- MoTe2/ZrS2 heterobilayer: HSE06 with r²SCAN's spin-orbit shift (remark: unreliable, as it has next to no gap) calculated bandgap of ZrS2 1.98 eV, calculated bandgap of MoTe2 1.37 eV
- WTeS/HfSSe heterobilayer: HSE06 with r²SCAN's spin-orbit shift calculated bandgap of HfSSe 1.41 eV, calculated bandgap of WTeS 1.65 eV
- In2Se3-oct/PtTeS heterobilayer: HSE06 with r²SCAN's spin-orbit shift calculated bandgap of PtTeS 1.23 eV, calculated bandgap of In2Se3-oct 1.50 eV
- LaOI/SnSe2 heterobilayer: HSE06 with r²SCAN's spin-orbit shift calculated bandgap of SnSe2 1.45 eV, calculated bandgap of LaOI 4.50 eV
- SnSe2/ZrSSe heterobilayer: HSE06 with r²SCAN's spin-orbit shift calculated bandgap of ZrSSe 1.38 eV, calculated bandgap of SnSe2 1.45 eV
- SnSe2/GeS heterobilayer: HSE06 with r²SCAN's spin-orbit shift calculated bandgap of GeS 2.38 eV, calculated bandgap of SnSe2 1.45 eV
- CF/PtS2 heterobilayer: HSE06 with r²SCAN's spin-orbit shift calculated bandgap of PtS2 2.62 eV, calculated bandgap of CF 4.91 eV
- HfSe2 on GaSe: HSE06 with r²SCAN's spin-orbit shift calculated bandgap of GaSe 2.98 eV, calculated bandgap of HfSe2 1.13 eV
- CH/MoSi2N4 heterobilayer: HSE06 with r²SCAN's spin-orbit shift calculated bandgap of MoSi2N4 2.40 eV, calculated bandgap of CH 4.32 eV
- SnS2/MoSi2N4 heterobilayer: HSE06 with r²SCAN's spin-orbit shift calculated bandgap of MoSi2N4 2.40 eV, calculated bandgap of SnS2 2.46 eV
- ZnPS3 on MgPSe3: HSE06 with r²SCAN's spin-orbit shift calculated bandgap of MgPSe3 3.04 eV, calculated bandgap of ZnPS3 3.43 eV
- PtSTe on PtSe2: HSE06 with r²SCAN's spin-orbit shift calculated bandgap of PtSe2 1.74 eV, calculated bandgap of PtSTe 1.23 eV
- CdCl2 on PtTe2: HSE06 with r²SCAN's spin-orbit shift calculated bandgap of PtTe2 0.646 eV, calculated bandgap of CdCl2 5.39 eV
- WSe2/WSSe heterobilayer: HSE06 with r²SCAN's spin-orbit shift calculated bandgap of WSSe 1.90 eV, calculated bandgap of WSe2 1.72 eV
- MoTe2 on MgPSe3: HSE06 with r²SCAN's spin-orbit shift calculated bandgap of MgPSe3 3.04 eV, calculated bandgap of MoTe2 1.37 eV
- LaOCl/arsenene heterobilayer: HSE06 with r²SCAN's spin-orbit shift calculated bandgap of arsenene 2.12 eV, calculated bandgap of LaOCl 5.90 eV